Computed values

We ran HSE06 ΔSCF on r2SCAN geometries on an In atom (neighbours O at 2.01, 2.10, 2.15, 2.22 and 2.51 Å; nearest metal In at 3.15 Å; 2.44 Å from the defect) at an O vacancy (charge +2; the missing O was bonded to 3 In; nearest metals In at 2.1 Å, In at 2.2 Å, In at 2.4 Å, In at 2.8 Å and In at 3.3 Å) in In2O3 with an amorphous structure (remark: not checked against measurements; a learned potential made the glass; without the cell's charged background, about 0.2 eV higher per unit of positive charge) and found that its In 3d core-level binding energy shift relative to the In average in the defect-free film is 0.65 eV.
We ran r2SCAN+rVV10 on SiMe4 adsorbed on bare Al(111) (molecular adsorbate, areal density 0.91 nm⁻²) and found that its Φ(with adsorbate) − Φ(without adsorbate) is -0.11 eV.
We ran HISS on a pair made of substitutional gold and carbon at an interstitial site in diamond cubic Si (spin-polarized, total moment 1 μB at charge state 0 and 0 μB at charge state -1) (remark: the spin is unsure; the same atoms are lower as another defect; may be a broken-symmetry spin state; such values missed their lab check) and found that its vertical transition energy for radiative electron capture, initial charge state 0 is 0.59 eV, its vertical photoionization energy for electron emission from charge state -1 is 0.82 eV, its E_em^vert (h⁺ capture, initial q = -1) is 0.61 eV and its vertical valence-band-to-defect transition energy, initial charge 0 is 0.83 eV.
When a Zn atom (bonded to 2 O at 1.91 to 1.93 Å and 1 N at 1.92 Å; bonded to the added N; 1.0 Å into the amorphous InGaZnO4 from the interface) at an O vacancy with 2 N in place of 2 O beside it (charge 0; 2.6 Å into the amorphous InGaZnO4 from the interface) in a stack of amorphous InGaZnO4 capped with amorphous SiO2 (model no. 2) is calculated with HSE06 (remark: one small model of the interface; includes a wider rearrangement of the stack; atoms move off their sites), the ground-state Zn partial charge from intrinsic atomic orbitals is 1.49 e.
When the removal of one surface atom as H2O(g) on rearranged configuration of clean monoclinic ZrO2(001) after HF adsorption at 2.8 molecules/nm² (periodic surface cell, 1.07 nm² in area) is calculated with HSE06//r2SCAN+rVV10 (remark: not checked against measurements; a rebuilt layer, which a real surface needn't reach; an upper bound), the lowest removal energy found among the sites, with any ligands supplied by the surface is 1.75 eV.
We ran HSE06 on r2SCAN geometries on an O atom (bonded to 3 In and 1 Ga; 3.33 Å from the defect) at an O vacancy (charge 0; the missing O was bonded to 2 In and 2 Ga; nearest metals Ga at 1.5 Å, In at 1.8 Å, In at 2.2 Å, Ga at 2.5 Å and Ga at 3.7 Å) in a-InGaO (In:Ga = 1:2) (remark: such values missed their lab check; a learned potential made the glass) and found that its ¹⁷O quadrupole coupling C_Q (eQV_zz/h) is 2.92 MHz.
We ran G0W0@ωB97X-D3(BJ)//ωB97X-D3(BJ) on gaseous AlH(OSiH3) (name: hydrido(siloxo)aluminium) (remark: not checked against measurements) and found that its IE of occupied level 7, numbered from the top with degenerate levels merged is 18.6 eV and its IE of occupied level 8, numbered from the top with degenerate levels merged is 30.1 eV.
When a substrate-free HfO2 film with a thickness of 6 cation layers, cut parallel to the (100) plane of the polar Pca21 crystal (1×2 surface cell, polar axis c, bare, 1 Nb and 1 N replacing Hf and O respectively per 51 Å² cell, dopants one cation layer beneath the surface) is calculated with r2SCAN+rVV10 (remark: not checked against measurements; the doped film is only metastable; the k-mesh can miss a band edge), the ionisation potential of the dopant-side surface is 7.52 eV, the IE (face away from the dopants) is 7.67 eV, the surface electron affinity on the side of the slab closer to the dopants is 4.09 eV, the EA (far face) is 4.24 eV and the theoretical bandgap (counting any surface states) is 3.43 eV.
When SiGe etching by aqueous OH⁻ plus N(CH3)4⁺ (cluster GeH2(OH)-SiH3, Ge-Si bond broken) (associative route in 1 M pre-associated etchant with 3 extra explicit solvent waters) is calculated with ωB97M-V/C-PCM//B3LYP-D4 (remark: this method missed its lab check; ωB97M-V's barriers for Ge and SiGe are far above those from measured etch rates), the ΔG‡(25 °C, largest rise from reactants or any earlier minimum) is 75.4 kJ/mol and the log₁₀(k_TST/s⁻¹) per bond (25 °C, [preassociated etchant] = 1 M) is -0.4.
When the Pt_Zr defect 4.3 Å beneath the Si-terminated (021) surface of ZrSi2 (axis convention c < a < b) is calculated with rev-vdW-DF2, the signed vertical distance of Pt above the clean slab's top atoms is -4.90 angstrom, the Pt displacement from the ideal lattice site is 0.79 angstrom, the distance from the platinum atom to its nearest silicon neighbor is 2.39 angstrom, the Bader net atomic charge Q(Pt) is -1.28 e and the maximum host-atom displacement is 0.25 angstrom.
When a native nitrogen interstitial in c-BN (spin-polarized, total moment 2 μB at charge state +1 and 1 μB at charge state 0) is calculated with HISS + one-dimensional multiphonon theory with HSE06 coupling (remark: such values missed their lab check badly, and real capture can be far faster), the direct MPE hole capture cross section at 300 K (initial charge 0) is 9.3e-19 cm².
When substitutional chromium in diamond-cubic Ge (at the measured lattice, charge -1, spin 3/2, about C3v symmetry, nucleus: Ge with 3 Ge at 2.43 Å and 1 Cr at 2.45 Å, 2.45 Å from the atom with the most spin) is calculated with HSE06 (remark: may be spin-contaminated; sensitive to the k-mesh; the isotropic part lacks core polarization), the isotropic ⁷³Ge hyperfine constant is 12.8 MHz and the uniaxial part (A∥ − A_iso)/2 of the Ge-73 hyperfine tensor is 0.64 MHz.
When a Zn atom (with a share of the trapped electrons; neighbours O at 1.98, 2.00 and 2.22 Å; nearest metal In at 2.67 Å; 1.42 Å from the defect) at an O vacancy with one H 3.7 Å away (charge -1; as H on metal; the missing O was bonded to 2 Ga and 1 Zn; the metals nearest to the vacant site are Zn at 1.4 Å, In at 1.9 Å, Zn at 2.3 Å, Ga at 3.0 Å and Zn at 3.3 Å) in amorphous In-Ga-Zn oxide (In:Ga:Zn = 1:1:2) is calculated with r2SCAN (remark: not checked against measurements; a learned potential made the glass; metals trap two of the electrons, and in HSE06 such forms are almost never as stable as charge +1; without the cell's charged background, about 0.2 eV higher per unit of positive charge; with the core hole its sign may differ), the initial-state contribution to the Zn 1s binding energy shift from the average over Zn atoms in the defect-free film is 0.78 eV and the initial-state Zn 1s core-level binding energy shift relative to the same atom in the defect-free structure is 0.76 eV.
We ran r2SCAN on mode I cleavage on (110) in Au in No. 225 (remark: this method missed its lab check; leaves out plastic flow and lattice trapping) and found that its lowest mode-I Griffith critical stress intensity K_G among all crack-front directions is 0.334 MPa m^0.5 and its ideally brittle (Griffith) mode I toughness, maximised over crack front orientation is 0.362 MPa m^0.5.
When the band of the antisymmetric Si-C stretch of CH3 bonded to Si (mixed with the rock of CH3 bonded to Si; one mode per cell) at the reacting site before the step O-SiMe3* + ZnEt2 → O-ZnEt* + SiMe3Et (earlier: SiMe3(NMe2) binds at O-H and loses NMe2 as HNMe2) on α-cristobalite SiO2(101) with 4.9 single silanols per nm² (1.6 nm² cell) is calculated with r2SCAN+rVV10, the bond length averaged over the stretching bonds is 1.860 angstrom and the Cartesian spring constant between the bonded atoms along the internuclear axis is 15.3 eV/Å².
We ran r2SCAN+rVV10//rev-vdW-DF2 on adsorbed CHNC on Co/Si-terminated CoSi2(110) (remark: the same calculation in rev-vdW-DF2 missed its lab check) and found that its formation energy relative to CH4(g), NH3(g) and H2(g) is 3.79 eV.
We ran RPBE//rev-vdW-DF2 on CHOH on acac-precovered Ir(111) (1.9 acac/nm²) (1.61 nm² cell, acac: acetylacetonate) (remark: the same calculation in rev-vdW-DF2 missed its lab check on clean surfaces; the clean surface's cell may differ in width) and found that its change in adsorption energy relative to the clean surface (positive = weaker binding) is 0.24 eV.
We ran r2SCAN with semicore states on an O atom (bonded to 2 In, 1 Ga and 1 Zn at 1.83 to 2.20 Å) in amorphous In-Ga-Zn oxide (In:Ga:Zn = 3:2:1) (defect-free, quenched sample 4) (remark: such values missed their lab check; a learned potential made the glass) and found that its ¹⁷O quadrupole coupling C_Q (eQV_zz/h) is -2.79 MHz.
We ran rev-vdW-DF2 on the reaction Si3H8* + F* → SiH3SiH2SiH2* + HF* on Si-terminated NbSi2(10-12) precovered with 16.3 F per nm² (1.53 nm² cell) (remark: the layer has a lower arrangement that the search missed; the surface itself rearranges; the layer rearranges into a lower form than its reference; may include a further rebuilding of the surface) and found that its Si-H separation at the saddle point for the dissociating bond is 1.96 angstrom, its H-F separation at the saddle point for the nascent bond is 1.15 angstrom, its magnitude of the TS imaginary frequency with the slab atoms held fixed is 468 cm^-1, its Bader charge on the adsorbate in the transition state (net) is -0.05 e and its ΔZPE‡ (forward) is -0.07 eV.
We ran optB88-vdW//rev-vdW-DF2 on the reaction Si3H8* → SiH3SiH2* + SiH3* on Ni/Si-terminated NiSi(111) precovered with 1.9 dmap per nm² (1.54 nm² cell, dmap: 1-dimethylamino-2-propoxide) (remark: not checked against measurements; an adsorbed state may be short-lived; it may split as it lands; the layer has a lower arrangement that the search missed) and found that its Δ_rE for separately adsorbed species is -1.04 eV.
When a Hf atom (in a molecule with no bond to the surface; bonded to 12 C) of intact adsorbed HfCp2Me2 on am-Al2O3 with a surface OH concentration of 7.2 per nm² (at a coverage of 0.90/nm²) is calculated with r2SCAN+rVV10 (remark: one small patch, and a learned potential made the glass; the surface is metastable, as it has a lower form), the shortest Hf-C bond distance is 2.24 angstrom, the longest Hf-C bond distance is 2.55 angstrom and the vertical position with respect to the top non-H surface atom prior to adsorption is 1.9 angstrom.
We ran DD-PBE0 on HSE06 geometries on technetium on the zinc site in wurtzite OZn (charge +2, spin 1/2, about Cs symmetry, nucleus: Tc with 5 O at 1.84 to 2.15 Å, part of the defect and with the most spin) (remark: not checked against measurements; the ground state is unsure; the sign means little, as η is near 1) and found that its eQV_zz/h for the technetium-99 nucleus is 70.1 MHz.
When the pre-reaction complex of the gas-phase insertion PtCl2(CO)2 + SiHCl → Pt(SiHCl2)Cl(CO)2 (multiplicity = 1) is calculated with ωB97X-D3(BJ), the entropy minus the summed entropies of the isolated reactants, all at 1 bar and 298 K is -160.5 J/(mol K) and the net charge of the first reactant fragment from Hirshfeld population analysis is 0.26 e.
We ran RPBE on rescaled r2SCAN geometries on helium at an interstitial site in TiC (titanium carbide) in No. 225 (a further low-energy defect structure, host C dislodged to an off-lattice position by He taking its site, 6 Ti and 4 C around the He atom, which lies 0.43 Å from the closest ideal C site) (remark: not checked against measurements) and found that its ΔE without ZPE vs. the lowest-energy r2SCAN site (He next to 6 Ti and 4 C, host C off-lattice) is 0.03 eV.